According to PBEsol ΔSCF on r2SCAN+rVV10 geometries, a surface O atom (bonded to 2 Hf, and to Zn of the adsorbate; 0.7 Å below the adsorbate-free surface's top heavy atom; one of 2 alike) beside the adsorbed product of the step O-H* + ZnEt2 → O-ZnEt* + C2H6 on hydroxylated monoclinic HfO2(001), with 7.6 bridging OH per nm² (coverage 0.95 per nm²) (remark: its lab check passed, but had no case like this; the product may have lower forms) has a binding energy E_b of the oxygen 1s level with respect to the vacuum level of the surface without adsorbates (calibrated to one measured line) of 534.97 eV and an O 1s core-level shift with respect to the substrate line of -0.43 eV.